When a full inhibitor layer of 1,2-ethanedithiol (bound by ethanedithiol + OH* → C2H5S2* + H2O) on amorphous Al2O3 with 7.2 OH per nm² (1.11 nm² cell, 2.7 molecules per nm²) is calculated with r2SCAN+rVV10 (remark: this method missed its lab check on layers' densities and losses; one patch of a glass that a learned potential made; the full layer is unfavourable at 200 °C and 100 Pa; the slab has a lower form), the average reaction energy per molecule is -0.12 eV and the ΔE_rxn for re-adsorbing the most weakly bound molecule is 0.14 eV.